r2SCAN+rVV10 run on single Pt atom adsorbed on monolayer WSe2 (remark: this method missed its lab check on barriers) finished: lowest-barrier direction's hop activation energy = 0.599 eV
HSE06-D3(BJ)//r2SCAN+rVV10 run on clean silicon (001) surface with a 2×1 reconstruction, reaction PH3(g) → PH2* + H* (dissociative adsorption; PH2 goes to the Si atom and H to the Sb atom) at the two atoms of one dimer (bare Si and bare Sb), A = 2.36 nm² per surface cell (remark: not checked against measurements; its electronic state is in doubt) finished: overall reaction energy, from the separated reactants to the product = -0.72 eV
r²SCAN run on In-Ga-Zn oxide (amorphous, 3:1:2 metal atomic ratio), Ga atom (neighbours O at 1.83, 1.84 and 1.85 Å; H at 1.60 Å; nearest metal Ga at 3.10 Å; 1.6 Å from the defect) at an O vacancy holding two H (charge +2; as one H on metal and a hydroxyl; the missing O was bonded to 2 In and 1 Ga; nearest metals Ga at 1.8 Å, In at 2.2 Å, In at 2.4 Å, Ga at 3.4 Å and Zn at 3.5 Å) (remark: such values missed their lab check; a learned potential made the glass) finished: ⁷¹Ga quadrupole coupling C_Q (eQV_zz/h) = 6.4 MHz, EFG tensor asymmetry = 0.70
r²SCAN run on In-Ga-Zn oxide (amorphous, 3:1:1 metal atomic ratio), In atom (neighbours O at 2.07, 2.13, 2.17 and 2.40 Å; H at 1.82 Å; nearest metal Ga at 3.13 Å; 1.82 Å from the defect) at interstitial H (charge -1; as H on metal; nearest metals In at 1.8 Å, In at 2.2 Å, Ga at 2.6 Å, In at 2.8 Å and In at 3.4 Å) (remark: such values missed their lab check, which had only other elements; a learned potential made the glass; usually not the lowest form at this charge; includes a lasting rearrangement of the glass) finished: ¹¹⁵In nuclear quadrupole coupling constant (C_Q) = 355 MHz, EFG tensor asymmetry = 0.57
r²SCAN run on V_O with added Cl near the a-SiO2/a-InGaZnO4 interface, at a depth of 6.4 Å in amorphous InGaZnO4 from interface 1 (remark: one site in one model; shallow levels aren't counted) finished: charge state stable throughout the band gap of amorphous InGaZnO4 = 1 e
r2SCAN + T-matrix and Boltzmann transport run on rutile GeO2 (P42/mnm), Al on Ge's site, charge -1, no free-carrier scattering, 1e20 defects/cm³, averaged over directions (remark: this method missed its lab check on dopants that give free carriers; the defect's scattering is probably a little low) finished: phonon thermal conductivity at 300 K with defect-induced force-constant changes but no mass difference = 51.7 W/m-K
r²SCAN run on carborundum (No. 186), F substituting for C at the Si-core basal-plane 90° Shockley partial, 4H polytype, Burgers vector 1/3⟨1-100⟩, line along ⟨11-20⟩, glide plane (0001), core structure: glide set, with the double-period reconstruction, one defect per 12.3 Å of line (remark: this method missed its lab check in Si) finished: segregation energy to the dislocation for charge state +1, sign chosen so that positive means attraction = 2.34 eV, segregation energy to the dislocation for charge state 0, sign chosen so that positive means attraction = 3.08 eV, segregation energy to the dislocation for charge state -1, sign chosen so that positive means attraction = 3.62 eV
transition-state theory on rev-vdW-DF2//r2SCAN+rVV10 run on clean Mo(110) surface, MoO2Br2 adsorbed, A = 1.12 nm² per cell (remark: this method missed its lab check on desorption; the adsorbed molecule has a nearly broken bond) finished: Arrhenius activation energy of molecular desorption at 250 °C = 5.01 eV, log10 k_des (k_des in s⁻¹) for desorption of the intact molecule at 150 °C = -41.4, log10 k_des (k_des in s⁻¹) for desorption of the intact molecule at 250 °C = -30.0, log10 k_des (k_des in s⁻¹) for desorption of the intact molecule at 350 °C = -22.3, log10 k_des (k_des in s⁻¹) for desorption of the intact molecule at 450 °C = -16.7
transition-state theory on rev-vdW-DF2//r2SCAN+rVV10 run on bare Cu(111), HfCl4 adsorbed on a full inhibitor layer of trichloro(propyl)silane (bound by Si(nPr)Cl3 → SiC3H7Cl2* + Cl*; 2.0 per nm²), less one molecule per cell,, 1.48 nm² cell (remark: not checked against measurements; with estimated vibrations) finished: Arrhenius activation energy of molecular desorption at 250 °C = 1.03 eV, log10 k_des (k_des in s⁻¹) for desorption of the intact molecule at 150 °C = 4.5, log10 k_des (k_des in s⁻¹) for desorption of the intact molecule at 250 °C = 6.9, log10 k_des (k_des in s⁻¹) for desorption of the intact molecule at 350 °C = 8.5
CCSD(T)//ωB97X-D3(BJ) run on gas-phase dissociative electron attachment e⁻ + MoCpH2 → MoCpH + H⁻ (remark: not checked against measurements; a ground state's spin is unsure) finished: minimum energy thermochemically required for the reaction at 0 K = 2.02 eV
scalar-relativistic Hartree-Fock run on free pair of neutral chlorine and palladium atoms, pair energy minus the sum of the isolated-atom energies, lowest state found (remark: not checked against measurements) finished: V(r = 2 Å) = -1.506 eV
r2SCAN on r2SCAN+rVV10 geometries run on clean NiSi(010) surface (indexed in Pnma with b as the shortest axis), C atom (in C2H5; bonded to 3 H and C) of reacted ZnEt2 (split into C2H5Zn (on Ni and Si) and C2H5 (on Si)), θ = 0.44 nm⁻² (remark: the thin slab distorts; the surface is metastable, as it has a lower form; other products may be lower) finished: ground-state Bader charge of C = -0.04 e, Bader atomic charge q(C) in the core-hole final state, hole charge counted = -1.10 e, change in adsorbate Bader electron population from the ground state to the core-hole state (overestimates electron transfer) = 0.34
r2SCAN+rVV10//rev-vdW-DF2 run on CH3CHO_ads on rhodium (111) (remark: the same calculation in rev-vdW-DF2 missed its lab check; some starts fell apart, so it may be short-lived; the slab's lower magnetic state isn't used) finished: chemisorption or physisorption energy (negative if bound) = -1.28 eV, formation energy (gas-phase references: CH4, H2O, H2) = 1.60 eV
r²SCAN run on reduced-density amorphous InGaZnO4 (ρ = 4.75 g cm⁻³), Ga atom (bonded to 4 O; 3.86 Å from the defect) at interstitial H (charge +1; as a hydroxyl; nearest metals In at 2.8 Å, In at 2.8 Å, Ga at 2.8 Å, In at 2.9 Å and Ga at 2.9 Å) (remark: not checked against measurements; a learned potential made the glass; without the cell's charged background, about 0.2 eV higher per unit of positive charge; with the core hole its sign may differ) finished: initial-state ΔBE(Ga 1s) vs. the Ga mean in the defect-free film = -0.37 eV, ΔE_B(Ga 1s, initial state) with respect to the same site in the defect-free cell = 0.11 eV
CCSD(T)//PBE0-D3(BJ) run on the gas-phase reaction SiF3(StBu) → SiF3(SH) + Me2C=CH2 (remark: not checked against measurements) finished: one-step activation enthalpy at 298 K = 200.3 kJ mol⁻¹
ωB97M-V/C-PCM//B3LYP-D4 run on process SiF(OSiH3)3 + NH3 → SiF(NH2)(OSiH3)2 + SiH3(OH) in the aqueous phase, 1 M undissociated species in pure water, implicit solvent only (remark: checked against only a few measurements) finished: reaction free energy at 25 °C = 50.0 kJ mol⁻¹
PBEsol ΔSCF on HSE06 geometries run on Al2O3/GaN(0001) stack, O atom (bonded to 3 Al at 1.68 to 1.98 Å; 2.6 Å from the defect's centre; 2.9 Å into the amorphous Al2O3 from the interface at the Ga face (0001) of GaN) at an O vacancy (charge +2; 4.8 Å into the amorphous Al2O3 from the interface at the Ga face (0001) of GaN) in a stack (remark: atoms' shifts narrowly missed their lab check; one small model of the interface; the glass has partly ordered; includes a wider rearrangement of the stack) finished: final-state contribution to the O 1s core-level shift relative to the same atom without the defect = -0.08 eV
r²SCAN run on lanthanum hexaboride (No. 221), at the r2SCAN equilibrium geometry finished: product of bulk resistivity and electron mean free path, ρ₀λ, for constant mean free path = 16.5 ×10⁻¹⁶ Ω m²
scalar-relativistic r2SCAN run on free pair of neutral zirconium and indium atoms, pair potential normalized to the Coulomb repulsion of the bare nuclei, lowest electronic state obtained (remark: not checked against measurements; r2SCAN's free Zr atom has a configuration that isn't the lowest in CCSD(T)) finished: Coulomb screening function at an internuclear distance of 1.1 Å = 0.00576, Coulomb screening function at an internuclear distance of 1.2 Å = 0.00422, Coulomb screening function at an internuclear distance of 1.3 Å = 0.00310, Coulomb screening function at an internuclear distance of 1.4 Å = 0.00228, Coulomb screening function at an internuclear distance of 1.5 Å = 0.00167, Coulomb screening function at an internuclear distance of 1.6 Å = 0.00120
rev-vdW-DF2 on r2SCAN+rVV10 geometries run on low-k organosilicate glass (SiCOH) with a 1:1 CH3:Si ratio (Si22C22O33H66 supercell), one NH3 molecule, at the bottleneck of one simulation cell, centered 2.1 Å from the nearest atom of the unperturbed glass, shortest guest–host contact H···H 2.14 Å (remark: not checked against measurements; the glass is a bond-switching model; the gas only turns or shifts at the saddle; one of the path's saddles is unconfirmed, so the barrier may be too low; a lower path may be missing) finished: energy barrier for permeation from the gas phase to the highest saddle point on the most favourable path through the glass = 0.05 eV, energy barrier for diffusion along the easiest path through the glass (highest point minus lowest-energy site) = 0.43 eV
r2SCAN+rVV10 run on amorphous HfO2 with 6.7 OH per nm², reaction [C2H3O2]* + Ru(tmm)(CO)3 → [C2H3O2]Ru(tmm)(CO)2* + CO (Ru(tmm)(CO)3 = tricarbonyl(trimethylenemethane)ruthenium) at a full inhibitor layer of acetic acid (bound by AcOH + OH* → C2H3O2* + H2O; 6.7 per nm²), less one molecule per cell,, 1.19 nm² cell (remark: not checked against measurements; an unconfirmed saddle; one patch of a glass that a learned potential made) finished: saddle-point energy relative to the isolated reactants = 1.27 eV, surface reaction barrier starting from the adsorbed state = 1.79 eV
transition-state theory on r2SCAN+rVV10 run on amorphous SiO2 with 4.1 OH/nm², pentakis(dimethylamido)tantalum adsorbed on a full inhibitor layer of acetic acid (bound by AcOH + OH* → C2H3O2* + H2O; 3.4 per nm²), less one molecule per cell,, A = 1.45 nm² per cell (remark: not checked against measurements; one patch of a glass that a learned potential made; the slab has a lower form; with estimated vibrations) finished: Arrhenius activation energy of molecular desorption at 250 °C = 0.70 eV, log10 of the pre-exponential for desorption of the adsorbed molecule without reaction, in s⁻¹, at 250 °C = 19.6, log10 k_des (k_des in s⁻¹) for desorption of the intact molecule at 150 °C = 11.3, log10 k_des (k_des in s⁻¹) for desorption of the intact molecule at 250 °C = 12.9
LAK + Boltzmann transport with a constant mean free path run on skutterudite-type nickel triphosphide, at the r2SCAN equilibrium geometry (remark: the same calculation in r2SCAN missed its lab check) finished: 295 K Hall concentration (unsigned, from the mean Hall coefficient) = 2.00 ×10²² cm⁻³, Hall mobility per nanometre of carrier mean free path (T = 295 K) = 1.43 cm²/Vs
harmonic transition-state theory on RPBE//rev-vdW-DF2 run on reaction cyclo[C(C(C)(CH2))CH(O)CC(C)CHCH]* → CH2C(C)CCHCHC(C)CCHO* on Ru(0001) finished: base-10 logarithm of the forward reaction rate constant in s⁻¹ at 200 °C = 9.2, base-10 logarithm of the forward reaction rate constant in s⁻¹ at 300 °C = 10.0, base-10 logarithm of the forward reaction rate constant in s⁻¹ at 400 °C = 10.5, log10 of the reverse rate constant in s⁻¹ at 300 °C = 2.1
r²SCAN run on MoIr3 (P63/mmc), r2SCAN structure finished: specific Sharvin conductance, (0001) plane = 0.775 ×10¹⁵ S/m², specific Sharvin conductance, (10-10) plane = 0.763 ×10¹⁵ S/m², specific Sharvin conductance, (11-20) plane = 0.758 ×10¹⁵ S/m², specific Sharvin conductance, (10-11) plane = 0.858 ×10¹⁵ S/m²
TASK on r2SCAN geometries run on boron monoarsenide (No. 216), (110) antiphase boundary, faults at 30 Å intervals, with lateral offset from the ideal structure, compressive in-plane strain of 2% along both axes (remark: not checked against measurements) finished: theoretical E_g without the fault = 1.256 eV
harmonic transition-state theory on RPBE//rev-vdW-DF2 run on H atom transfer from adsorbed CH3C(CH2)CH3 to the Si-terminated Mo3Si(110) surface, leaving CH3C(CH2)CH2* finished: common logarithm of the rate constant of the back reaction in s⁻¹ per site, at 300 °C and unit coverages = 10.1, reactive sticking coefficient at 300 °C (log10) = -11.5
RPBE//rev-vdW-DF2 run on breakdown of Al(CH2CHCH2)I already adsorbed on Al/Rh-terminated RhAl(110) into AlI* and CH2CHCH2* finished: activation energy from the adsorbed reactant = 0.19 eV
optB88-vdW//r2SCAN+rVV10 run on bare TiN(100), inhibitor layer of butylamine (bound by BuNH2 → C4H10N* + ½ H2), 1.78 nm² cell (remark: r2SCAN+rVV10 missed its lab check on layers' densities and losses) finished: mean reaction energy of the molecules added between 0 and 0.6 per nm² = -0.91 eV, mean reaction energy of the molecules added between 0.6 and 1.1 per nm² = -0.95 eV, mean reaction energy of the molecules added between 1.1 and 1.7 per nm² = -1.17 eV, mean reaction energy of the molecules added between 1.7 and 2.2 per nm² = -1.09 eV, mean reaction energy of the molecules added between 2.2 and 3.4 per nm² = -1.06 eV, mean reaction energy of the molecules added between 3.4 and 3.9 per nm² = -1.11 eV
r2SCAN+rVV10 run on otherwise clean Ge(001)-2×1, reaction SiH3* → SiH2* + H* (decomposition of an adsorbed fragment; the group's H moves to a surface Ge atom that is bonded to its site, and its Si atom bonds to a surface Ge atom that is bonded to its site) at neighbouring atoms of two dimers in one row (Ge-SiH3 and Ge-H), 2.56 nm² cell (remark: not checked against measurements) finished: reaction energy to the product, at the best site found = -0.20 eV
binary-encounter-Bethe (BEB) theory on Hartree-Fock orbitals with an ωB97M-V threshold run on gaseous CrO2(OH), name: hydroxodioxochromium (remark: not checked against measurements; its ionization threshold is unsure; Hartree-Fock's electronic state may differ from DFT's) finished: peak total electron-impact ionisation cross-section = 6.83 Å², energy of the electron-impact ionisation cross-section maximum = 108 eV
LAK on r2SCAN geometries run on In-Ga-Zn oxide (amorphous, 1:3:6 metal atomic ratio), In atom (bonded to 5 O; 3.83 Å from the defect) at an O vacancy (charge 0; the missing O was bonded to 2 Ga and 1 Zn; nearest metals Ga at 1.3 Å, Ga at 1.3 Å, Zn at 3.0 Å, Zn at 3.0 Å and Zn at 3.5 Å) (remark: such values missed their lab check, which had only other elements; a learned potential made the glass; includes a lasting rearrangement of the glass) finished: ¹¹⁵In nuclear quadrupole coupling constant (C_Q) = 181 MHz